First-principles data

Crystal	Symmetry	System	Theory	Remark	Result
In3AlP4	Cm	-	PBEsol	-	lowest optical phonon at the zone centre (negative if imaginary) 52.33 cm⁻¹
VZrBa2O6	P4/mmm	-	PET-OMat-S (machine-learned potential)	-	lowest optical phonon at the zone centre (negative if imaginary) -423.9 cm⁻¹
ZnCdTe2	R3m	+2% equibiaxial strain in (0001)	PET-OMat-S (machine-learned potential)	-	lowest optical phonon at the zone centre (negative if imaginary) 32.82 cm⁻¹
TiHfSr2O6	I4/m	-	MACE-MPA-0 (machine-learned potential)	-	lowest optical phonon at the zone centre (negative if imaginary) -39.59 cm⁻¹
NiCo2Fe	Pmm2	-	EAM (force field)	-	lowest optical phonon at the zone centre (negative if imaginary) 116.5 cm⁻¹
MoTi	Cmmm	sheared by +2.4% between the [100] and [010] axes	PBEsol	-	lowest optical phonon at the zone centre (negative if imaginary) 175.0 cm⁻¹
VSe2	-	2D slab, ε_biax = +1% in plane	PBE	-	lowest optical phonon at the zone centre (negative if imaginary) 115.3 cm⁻¹
wurtzite GaSb	P63mc	-1.5% uniaxial strain along [0001]	MACE-MPA-0+D3(BJ) (machine-learned potential)	-	lowest optical phonon at the zone centre (negative if imaginary) 44.31 cm⁻¹
LaH2Cl	P6/mmm	-	PBE	-	lowest optical phonon at the zone centre (negative if imaginary) -37.83 cm⁻¹
InYN2	R-3m	-	PBE	-	lowest optical phonon at the zone centre (negative if imaginary) 101.8 cm⁻¹; mean electronic relative permittivity 8.951; long-wavelength refractive index (mean over directions) 2.992
Mo4Ge3Sn	R3m	-	PET-MAD-S 1.6 (machine-learned potential)	-	lowest optical phonon at the zone centre (negative if imaginary) 73.94 cm⁻¹
Pt4GeSi3	Pm	-	PET-OMat-S (machine-learned potential)	-	lowest optical phonon at the zone centre (negative if imaginary) -29.96 cm⁻¹
ZnHgTe2	R3m	-1.2% equibiaxial strain in (0001)	PBE	-	lowest optical phonon at the zone centre (negative if imaginary) 45.22 cm⁻¹
Bi6Cd8NaCs	Pmmm	-	PET-OMat-S (machine-learned potential)	-	lowest optical phonon at the zone centre (negative if imaginary) -51.85 cm⁻¹
Pb3V2O7	I4/mmm	-	PBEsol	-	lowest optical phonon at the zone centre (negative if imaginary) -26.46 cm⁻¹
berndtite (SnS2)	P-3m1	-	PBE+D3(BJ)	-	lowest optical phonon at the zone centre (negative if imaginary) 202.9 cm⁻¹
BiLiO2	R-3m	-	SevenNet-l3i5 (machine-learned potential)	-	lowest optical phonon at the zone centre (negative if imaginary) -136.0 cm⁻¹
hcp Al	P6_3/mmc	-	PBEsol	-	lowest optical phonon at the zone centre (negative if imaginary) 148.0 cm⁻¹
AgNi	P-6m2	-	PET-OMat-S (machine-learned potential)	-	lowest optical phonon at the zone centre (negative if imaginary) 96.30 cm⁻¹
hexagonal La2O3	-	+1.5% equibiaxial strain in (0001)	PBE+D3(BJ)	-	lowest optical phonon at the zone centre (negative if imaginary) 105.1 cm⁻¹
CrAgO2	R-3m	with the lattice vectors of NaCrO2	PBEsol	-	lowest optical phonon at the zone centre (negative if imaginary) 53.90 cm⁻¹
L12 TiCo3	Pm-3m	-	PBEsol	-	lowest optical phonon at the zone centre (negative if imaginary) 189.1 cm⁻¹
HgCdSeTe	R3m	at p = 3 GPa	LDA	-	lowest optical phonon at the zone centre (negative if imaginary) 15.60 cm⁻¹
Zr2SnCaO6	P4/mmm	-	r²SCAN	-	lowest optical phonon at the zone centre (negative if imaginary) -186.8 cm⁻¹
MgCdS2	P3m1	on the lattice of MgCdSe2	PBE	-	lowest optical phonon at the zone centre (negative if imaginary) 71.41 cm⁻¹; mean electronic relative permittivity 5.055
AgLiF2	R-3m	-	PBE	-	lowest optical phonon at the zone centre (negative if imaginary) 88.79 cm⁻¹; mean electronic relative permittivity 3.827; long-wavelength refractive index (mean over directions) 1.956; birefringence (extraordinary less ordinary index) -0.254
InGaS2	P-6m2	-	r2SCAN+D3(BJ)	-	lowest optical phonon at the zone centre (negative if imaginary) 26.41 cm⁻¹
TiLaO2S	P4/mmm	-	PBE	-	lowest optical phonon at the zone centre (negative if imaginary) -136.1 cm⁻¹
CaMnPb	P4/nmm	-	PET-OMat-S (machine-learned potential)	not the ground state	lowest optical phonon at the zone centre (negative if imaginary) 56.07 cm⁻¹
PbSnBr4	P4/nmm	-	rVV10	-	lowest optical phonon at the zone centre (negative if imaginary) -40.87 cm⁻¹
CuCsO2	Cmcm	+0.75% equibiaxial strain in (001)	PBEsol	-	lowest optical phonon at the zone centre (negative if imaginary) 54.10 cm⁻¹
Hg3SeTe2	P-3m1	-	MACE-MPA-0 (machine-learned potential)	-	lowest optical phonon at the zone centre (negative if imaginary) -52.19 cm⁻¹